Simulation summary

Q: What does ωB97X-D3(BJ) give for the TS of SiCl(CH3)3 + Si(OH)(CH3)(OSiH3)2 → Si(CH3)(OSiH3)2(OSi(CH3)3) + HCl (gas phase) (singlet path; second reactant: a molecular model of a silanol beside a methyl; surface modeled: a low-k organosilicate)?
A: The H-Cl distance (forming bond) is 1.98 Å and the Mayer bond order of the forming H-Cl bond is 0.17.

Task: estimate the ωB97X-D3(BJ) result for the saddle point for the gas-phase HfCl4 + SiH4 → Hf(SiH3)Cl3 + HCl silylation reaction (singlet path).
Answer: H-Cl distance (forming bond) 1.38 Å and Mayer bond order of the forming H-Cl bond 0.67

Task: estimate the ωB97X-D3(BJ) result for the reactant complex of the gas-phase reaction MoCl5 + Si(OH)2(OSiH3)2 → Mo(OSi(OH)(OSiH3)2)Cl4 + HCl (doublet; second reactant: a molecular model of a geminal silanol; surface modeled: silica).
Answer: H-Cl internuclear distance for the bond formed in going from reactants to products 2.81 Å and MBO(H–Cl) for the bond formed during the reaction 0.00

Task: estimate the ωB97X-D3(BJ) result for the product complex for the gas-phase protonolysis reaction RhCl(PF3)2 + HI → RhI(PF3)2 + HCl (singlet).
Answer: H-Cl internuclear distance for the bond formed in going from reactants to products 1.31 Å and MBO(H–Cl) for the bond formed during the reaction 0.88